Calculated properties

crystal & symmetry & case & theory & remark & ⁹¹Zr isotropic hyperfine coupling constant [MHz] \\
\hline
zirconium orthosilicate & I4₁/amd, tetragonal & lanthanum-for-zirconium substitution, charge 0, spin 1/2, about C1 symmetry, nucleus: Zr with 8 O at 2.05 to 2.31 Å, 2.11 Å from the atom with the most spin & DD-PBE0 on HSE06 geometries & the defect's images may have set the spin's place; the isotropic part is numerically unsure by about 3 MHz; the isotropic part lacks core polarization & 10.8 \\
monoclinic zirconium oxide & P2₁/c, monoclinic & silicon-for-zirconium substitution complexed with a niobium-for-zirconium substitution, charge 0, spin 1/2, about C1 symmetry, nucleus: Zr with 7 O at 2.03 to 2.36 Å, 3.5 Å from the atom with the most spin & DD-PBE0 on HSE06 geometries & hardly checked against measurements for such a metal; the isotropic part is numerically unsure by about 3 MHz; the isotropic part lacks core polarization & -5.89 \\
HZO & Pc, monoclinic & platinum-for-hafnium substitution, polar orthorhombic phase, Hf and Zr in alternate (001) planes, charge +1, spin 1/2, about C1 symmetry, nucleus: Zr with 7 O at 2.01 to 2.38 Å, 2.38 Å from the atom with the most spin & r2SCAN on HSE06 geometries & hardly checked against measurements for such a metal; the isotropic part is numerically unsure by about 3 MHz; the isotropic part lacks core polarization; in a test radical the isotropic part was over 25% off the all-electron value & 4.42 \\